Simulation summary

Crystal, Symmetry, Theory, Result
FeAgBr4, P-42c, r²SCAN+U+rVV10, magnitude of C_Q(Br) 141 MHz; highest-frequency Br NQR line 80.1 MHz
ZnRu2Zr, P4/mmm, r²SCAN, magnitude of C_Q(Ru) 78.8 MHz; highest-frequency Ru NQR line 23.2 MHz; V_zz at the Zn nucleus 0.47 ×10²¹ V/m²; η of the EFG at Zn 0.00; magnitude of C_Q(Zn) 1.39 MHz; highest-frequency Zn NQR line 0.416 MHz
HfTi2NiPd3As4, Pm, r²SCAN, magnitude of C_Q(Ni) 13.4 MHz; highest-frequency Ni NQR line 6.73 MHz
GaAuCaSr, Amm2, r²SCAN, magnitude of C_Q(Ca) 1.11 MHz; highest-frequency Ca NQR line 0.228 MHz; V_zz at the Ga nucleus 4.26 ×10²¹ V/m²; η of the EFG at Ga 0.31; magnitude of C_Q(Ga) 17.6 MHz; highest-frequency Ga NQR line 8.96 MHz
ZnCu2La, R-3m, r²SCAN, magnitude of C_Q(Cu) 42.5 MHz; highest-frequency Cu NQR line 21.2 MHz; V_zz at the Zn nucleus 8.29 ×10²¹ V/m²; η of the EFG at Zn 0.00; magnitude of C_Q(Zn) 24.5 MHz; highest-frequency Zn NQR line 7.34 MHz
Li4KCsSb2, Pmm2, r²SCAN+rVV10, magnitude of C_Q(K) 1.33 MHz; highest-frequency K NQR line 0.682 MHz
Li2SrNpBr8, P-1, r²SCAN+U, magnitude of C_Q(Sr) 35.0 MHz; highest-frequency Sr NQR line 5.47 MHz
U2O2IBr, P4mm, r²SCAN+rVV10, magnitude of C_Q(I) 28.8 MHz; highest-frequency I NQR line 7.82 MHz; V_zz at the Br nucleus -6.80 ×10²¹ V/m²; η of the EFG at Br 0.00; magnitude of C_Q(Br) 50.8 MHz; highest-frequency Br NQR line 25.4 MHz
Ga3Pt4LaSr2, P-4m2, r²SCAN, magnitude of C_Q(La) 95.7 MHz; highest-frequency La NQR line 20.5 MHz
AlInN2, Pmc2_1, r²SCAN, magnitude of C_Q(Al) 2.98 MHz; highest-frequency Al NQR line 0.815 MHz
Al3CuMn2, Cmmm, r²SCAN, magnitude of C_Q(Cu) 16.4 MHz; highest-frequency Cu NQR line 8.56 MHz
VS2H, P2_1/m, r²SCAN+rVV10, magnitude of C_Q(H) 0.123 MHz; highest-frequency H NQR line 0.093 MHz
Rb2MoO2F4, Ama2, r²SCAN, magnitude of C_Q(O) 3.57 MHz; highest-frequency O NQR line 1.06 MHz
Ca2Au4Ga3Al, P-4m2, r²SCAN, magnitude of C_Q(Al) 3.64 MHz; highest-frequency Al NQR line 1.09 MHz
BiSr, C2/m, r²SCAN+rVV10, magnitude of C_Q(Bi) 1015 MHz; highest-frequency Bi NQR line 169 MHz
AgSrLiGeS4, I-4, r²SCAN, magnitude of C_Q(Ge) 5.02 MHz; highest-frequency Ge NQR line 0.836 MHz; V_zz at the S nucleus 13.2 ×10²¹ V/m²; η of the EFG at S 0.21; magnitude of C_Q(S) 22.1 MHz; highest-frequency S NQR line 11.1 MHz